DFT results

## ordered Hf0.5Ti0.5Se2 in Pm
DFT (r2SCAN) results
remark: doubtful: it includes the strain energy of another functional's geometry
E_rel (reference: P21/m ordering, 50% unlike pairs): -1.816 meV/atom